Compound	Case	Functional	Remark	Franck–Condon relaxation energy in charge state 0 after a vertical transition from charge state +1 [eV]
baddeleyite-type HfO₂	nitrogen interstitial (Nᵢ), net magnetization 0 μB (q = +1), 1 μB (q = 0), metastable geometry for q = +1	DFT (r2SCAN)	a lower electronic state was found; from an extrapolated curve; such values missed their lab check	4.42